Computed values

DFT (LDA) run on MnHgS2 (P3m1), in the unit cell of CdHgS2 finished: maximum local spin moment = 4.215 μ_B